Simulation summary

α-cristobalite SiO2(101) with a single-silanol density of 4.9 nm⁻², band of the O-H stretch of OH bonded to Si (one mode per cell) at the reacting site after the step O-SiH2I* + H2O → O-SiH2(OH)* + HI (earlier: SiH2I2 binds at O-H and loses I as HI), lateral cell size 1.6 nm² / r²SCAN+rVV10 (remark: such values missed their lab check in r2SCAN+rVV10; the product may have lower forms) / vibrational frequency in the harmonic approximation 3768 cm⁻¹ / anharmonic vibrational frequency in the Morse approximation 3577 cm⁻¹ / harmonic vibrational frequency upon H-to-D isotopic substitution 2744 cm⁻¹
otherwise H-passivated (110) surface of Si, band of the bend of GeH bonded to Si (one mode per cell) at the reacting site after the step GeH3* → GeH* + H2(g) (at two bonded surface atoms (Si-GeH3 and Si-H)), lateral cell size 1.3 nm² / rev-vdW-DF2 (remark: the product may have lower forms) / vibrational frequency in the harmonic approximation 518 cm⁻¹